Simulation summary

r2SCAN+rVV10 run on dicobalt hexacarbonyl tert-butylacetylene adsorbed on bare bixbyite In2O3(111), coverage 0.56 per nm², intact (remark: at best metastable, as a reacted form is lower in r2SCAN+rVV10; a bond of the surface opens) finished: shortest adsorbate–surface O–In distance = 2.14 angstrom, shortest adsorbate–surface C–O distance = 1.31 angstrom, largest Δd(Co-C) on adsorption = 0.178 angstrom, largest Δd(C-O) on adsorption = 0.123 angstrom, largest Δd(Co-Co) on adsorption = 0.093 angstrom